Calculated properties

Compound & Symmetry & Case & Theory & V/N [Å^3/atom] \\
\hline
Cs$_{2}$BiSbO$_{4}$ & C2, monoclinic & C2 order with 33% unlike pairs & PBE+D3 & 25 \\
Fe$_{3}$Ni$_{2}$ & P4/mmm, tetragonal & -1.2% biaxial strain in the (001) plane & PET-OMat-S (machine-learned potential) & 11 \\
312 MAX phase Ti$_{3}$C$_{2}$Sn & - & - & PET-OMat-S (machine-learned potential) & 13 \\
ordered In$_{0.5}$Ga$_{0.5}$S & P$\bar{6}$m2, hexagonal & - & PBE+D3 & 24 \\